According to HSE06 hybrid DFT, Cs2TiIBr4Cl (I4mm) (remark: doubtful: it includes the strain energy of another functional's geometry) has an energy relative to the composition-weighted average of Cs2TiBr4Cl2 and Cs2TiI2Br4 in their I4/mmm forms of 1.684 meV/atom.